DFT results

[r2SCAN+rVV10] α-cristobalite SiO2(101) surface with 4.9 single silanol groups/nm², reaction O-BMe2* + NH3 → O-BMe(NH2)* + CH4 (co-reactant's ligand exchange; following O-H* + BMe3 → O-BMe2* + CH4; the grafted B is bonded to one O of the surface), cell area 1.63 nm²: saddle-point imaginary-mode frequency (lower bound) = 765 cm⁻¹